First-principles data

PBEsol gives Zn2Cd2S2TeSe [P-42_1m] (2/2 superlattice) a density of 5.241 g/cm^3, a ⟨d_NN⟩ of 2.474 Å, an a-axis length of 5.808 Å, a lattice constant c of 11.77 Å, an average distance between Cd and its 4 nearest neighbours of 2.610 Å and an average distance between Zn and its 4 nearest neighbours of 2.453 Å. PBEsol gives HCdOBr [P6_3mc] a density of 5.433 g/cm^3, a ⟨d_NN⟩ of 1.754 Å, an a-axis length of 3.733 Å, a lattice constant c of 10.60 Å and an average distance between Br and its 6 nearest neighbours of 2.793 Å. PBE gives AlInGa2SbAs3 [R3m] (1 + 1 superlattice) a density of 4.883 g/cm^3, a ⟨d_NN⟩ of 2.554 Å, an a-axis length of 4.212 Å, a lattice constant c of 41.68 Å, an average distance between In and its 4 nearest neighbours of 2.725 Å and an average distance between Al and its 4 nearest neighbours of 2.532 Å. PBEsol predicts that Sc2PBi [R-3m] has a density of 6.298 g/cm^3, a ⟨d_NN⟩ of 2.710 Å, an a-axis length of 3.805 Å, a lattice constant c of 20.81 Å and an average distance between Sc and its 6 nearest neighbours of 2.811 Å. PBE gives RuPd [R-3m] (1 + 1 superlattice) a density of 11.93 g/cm^3, a ⟨d_NN⟩ of 2.722 Å, an a-axis length of 2.722 Å, a lattice constant c of 13.50 Å, an average distance between Pd and its 12 nearest neighbours of 2.734 Å and an average distance between Ru and its 12 nearest neighbours of 2.734 Å. r2SCAN gives ordered In0.5Al0.5Sb [R3m] a density of 4.957 g/cm^3, a ⟨d_NN⟩ of 2.715 Å, an a-axis length of 4.501 Å, a lattice constant c of 22.07 Å and an average distance between Al and its 4 nearest neighbours of 2.712 Å. PBE gives Ti4Al2CN [P-3m1] (1/1 superlattice) a density of 4.138 g/cm^3, a ⟨d_NN⟩ of 2.285 Å, an a-axis length of 3.034 Å, a lattice constant c of 13.67 Å, an average distance between N and its 6 nearest neighbours of 2.092 Å and an average distance between C and its 6 nearest neighbours of 2.100 Å. In experiments on Ti2AlC0.5N0.5 (alloy, 211 MAX phase, P63/mmc), the density is 4.2 g/cm³. LDA predicts that PtNiSiGe [Pm] (1/1 superlattice) has a density of 10.66 g/cm^3, a ⟨d_NN⟩ of 2.361 Å, an a-axis length of 5.377 Å, a unit cell dimension b of 3.523 Å, a lattice constant c of 5.829 Å and an interaxial angle β in the conventional cell of 90.70 °. PBE gives PdPtNi2Ge4 [Pm] (1/1 superlattice) a density of 9.668 g/cm^3, a ⟨d_NN⟩ of 2.425 Å, an a-axis length of 5.596 Å, a unit cell dimension b of 3.584 Å, a lattice constant c of 6.076 Å and an interaxial angle β in the conventional cell of 90.11 °. PBEsol predicts that W3Mo [P2/m] has a density of 17.23 g/cm^3, a ⟨d_NN⟩ of 2.722 Å, a lattice constant c of 5.217 Å, an interaxial angle β in the conventional cell of 100.1 ° and an average distance between Mo and its 8 nearest neighbours of 2.726 Å. r2SCAN predicts that HfZrCN [C2/m] (1/1 superlattice) has a density of 9.974 g/cm^3, a ⟨d_NN⟩ of 2.291 Å, an a-axis length of 10.84 Å, a unit cell dimension b of 3.265 Å, a lattice constant c of 5.654 Å and an interaxial angle β in the conventional cell of 100.0 °. PBEsol gives AlInB2N4 [P3m1] (3/3 superlattice) a density of 4.938 g/cm^3, a ⟨d_NN⟩ of 1.672 Å, an a-axis length of 2.934 Å, a lattice constant c of 29.69 Å, an average distance between Al and its 4 nearest neighbours of 1.847 Å and an average distance between In and its 4 nearest neighbours of 2.067 Å.